DFT results

| formula | space group | theory | inversion energy by r2SCAN (negative if inverted) [eV] |
|---|---|---|---|
| rhombohedral InSb | R-3m, rhombohedral | r2SCAN with spin-orbit coupling | -0.14 |
| orthorhombic Ca2PbSnTeSe3 | Pmmm, orthorhombic | r2SCAN with spin-orbit coupling | -0.58 |
| orthorhombic SrCa3Pb2Sn2Po6Te2 | Fmmm, orthorhombic | r2SCAN with spin-orbit coupling | -0.55 |
| hexagonal Bi2Ge2Te5 | P-3m1 | r2SCAN with spin-orbit coupling | -0.94 |